{"formula": "Al8As3P5", "sg": "Pm", "xc": "SevenNet-l3i5 (machine-learned potential)", "remark": "without LO-TO splitting", "highest-frequency Γ mode without LO–TO splitting [1/cm]": 410}
{"formula": "CGe4Si4Sn", "sg": "R3m", "xc": "PET-MAD-S 1.6 (machine-learned potential)", "remark": "without LO-TO splitting", "highest-frequency Γ mode without LO–TO splitting [1/cm]": 756}
{"formula": "dhcp Al", "case": "at 3 GPa", "xc": "DFT-r2SCAN", "remark": "without LO-TO splitting", "highest-frequency Γ mode without LO–TO splitting [1/cm]": 369}
{"formula": "CoNi2Pd", "sg": "F-43m", "xc": "PET-OMat-S (machine-learned potential)", "remark": "without LO-TO splitting", "highest-frequency Γ mode without LO–TO splitting [1/cm]": 226}
{"formula": "Ag2GaLi", "sg": "Fm-3m", "case": "on the lattice of LiAg2Al", "xc": "DFT-PBEsol", "remark": "without LO-TO splitting", "highest-frequency Γ mode without LO–TO splitting [1/cm]": 354}
{"formula": "As4GaIn3", "sg": "P-43m", "xc": "SevenNet-0 (machine-learned potential)", "remark": "without LO-TO splitting", "highest-frequency Γ mode without LO–TO splitting [1/cm]": 200}
{"formula": "Al2Ga2PSb3", "sg": "Pm", "case": "+2.25% biaxial strain in the (001) plane, other dimensions held", "xc": "MACE-MPA-0+D3(BJ) (machine-learned potential)", "remark": "without LO-TO splitting", "highest-frequency Γ mode without LO–TO splitting [1/cm]": 381}
{"formula": "PbSe2Zn", "sg": "I4/mcm", "xc": "DFT-PBE", "remark": "without LO-TO splitting", "highest-frequency Γ mode without LO–TO splitting [1/cm]": 210}
{"formula": "Pb2STe", "sg": "P4/mmm", "xc": "SCAN", "remark": "without LO-TO splitting", "highest-frequency Γ mode without LO–TO splitting [1/cm]": 90}
{"formula": "HfTa", "sg": "P4/mmm", "xc": "DFT-PBE", "remark": "without LO-TO splitting", "highest-frequency Γ mode without LO–TO splitting [1/cm]": 95}
{"formula": "CsI6RbSn", "sg": "F-43m", "xc": "PET-OMat-S (machine-learned potential)", "remark": "without LO-TO splitting", "highest-frequency Γ mode without LO–TO splitting [1/cm]": 150}
{"formula": "LaYO3", "sg": "P3m1", "xc": "DFT-PBE", "remark": "without LO-TO splitting", "highest-frequency Γ mode without LO–TO splitting [1/cm]": 479}
{"formula": "Pb4MgSe3Te2", "sg": "R3m", "xc": "DFT-PBE", "remark": "without LO-TO splitting", "highest-frequency Γ mode without LO–TO splitting [1/cm]": 205}
{"formula": "AlMoTiW", "sg": "F-43m", "xc": "EAM (force field)", "remark": "without LO-TO splitting", "highest-frequency Γ mode without LO–TO splitting [1/cm]": 282}
{"formula": "CaF4Pb", "sg": "P4/nmm", "xc": "PET-MAD-S 1.6+D3(BJ) (machine-learned potential)", "remark": "without LO-TO splitting", "highest-frequency Γ mode without LO–TO splitting [1/cm]": 457}
{"formula": "AgAuZn6", "sg": "R-3m", "xc": "PET-OMAD-S (machine-learned potential)", "remark": "without LO-TO splitting", "highest-frequency Γ mode without LO–TO splitting [1/cm]": 176}